First-principles data

Compound, System, Method, Remark, Result
"CdSnP2(110) deposited on CuAlTe2(110), fit 3", -, r²SCAN+rVV10 with dielectric-dependent hybrid r²SCAN band edges, this method missed its lab check, valence offset (film less substrate) -0.26 eV; conduction offset (film less substrate) -1.20 eV
SiGe channel with an amorphous Ti0.6Y0.4O1.8 dielectric, -, r²SCAN, a learned potential made the glass; this method failed its lab check, insulator density 4.267 g/cm³; insulator's optical permittivity 4.415
Zn(0001)/HfO2(001) (tetragonal zirconia structure) stack, -, r²SCAN+rVV10, -, spacing 2.56 Å
substitutional Sn on the Ge/Si site at the Ti5Si3(0001)/Si0.5Ge0.5(111) interface, 1.88 × 10¹⁴ atoms per square centimeter, HSE, another sort of site lies lower; an idealized interface; the same calculation in r2SCAN failed its lab check, shift of the electron barrier (doped less clean) -0.07 eV
Fm-3m NbC(100) on Cmcm ZrSi2(010), -, r²SCAN+rVV10, -, work of separation 2.56 J/m²; shortest distance across 2.30 Å
Se replacing As or P at the interface of In0.5Al0.5As grown on InP(001), 1.43 × 10¹⁴ atoms per square centimeter, r²SCAN, -, segregation energy (from the interior of InP) 0.00 eV; segregation energy (from the interior of In0.5Al0.5As) -0.11 eV; partition energy (inside In0.5Al0.5As less inside InP) 0.12 eV
VN/F-terminated diamond(111), -, r²SCAN with HSE06 band edges, this method failed its lab check, electron barrier 2.50 eV; hole barrier 2.80 eV
"crystalline Ti3V/amorphous ZrO2 interface, interfacial oxygen 7 nm⁻²", -, r²SCAN, a learned potential made the glass; this method failed its lab check, effective work function 3.529 eV
Ama2 Sr2SnS4(100) on P21/c As2Se3(010), -, r²SCAN+rVV10, -, work of separation 0.39 J/m²; shortest distance across 3.05 Å; interface dipole -0.28 eV
"junction between In0.6875Ga0.3125As0.25P0.75 and InP, pseudomorphic on InP(001)", -, HSE06+SOC, -, electron barrier from the first layer into the second 0.053 eV; hole barrier from the first layer into the second 0.199 eV; theoretical first layer's gap 1.131 eV; theoretical second layer's gap 1.384 eV
bilayer with PtSTe on top of WS2, -, r²SCAN+rVV10 with HSE06 band edges, -, electron barrier from the lower sheet into the upper -0.009 eV
Be(0001)/TiO2-terminated SrTiO3(001) (cubic perovskite structure) stack, -, r²SCAN+rVV10, this method failed its lab check, work of separation 1.10 J/m²; work of adhesion (at most twice the metal's surface energy) 1.10 J/m²; contact angle 117 degrees